DFT results

Calculations on Zn substituting for Li in LiSbF6 [R-3] (1 in 4) with r2SCAN meta-GGA yield a substitution energy E_sub of 3.69 eV.
Calculations on Hf2WIrO8(1 0 0) [No. 35] (10.2 Å thick film) with HSE06 hybrid DFT (remark: doubtful: the run may have ended in a false, metastable or unconverged electronic or spin state) yield a calculated Eg of 0.00 eV.
Calculations on MoGeSi(1 0 0) [No. 129] (5.1 Å thick film) with DFT (PBEsol) yield a surface energy per unit area of 2.23 J m⁻².
With r2SCAN+rVV10, we obtain for a neutral Nb-site vacancy (V_{Nb}) in FeNbF6 [No. 225] (32-atom simulation cell) (remark: doubtful: the run may have ended in a false, metastable or unconverged electronic or spin state) an electronic density of states near the Fermi level (within about 0.4 eV) of 0.269 states/eV per atom and a spin polarization P close to the Fermi level of -99.48 %.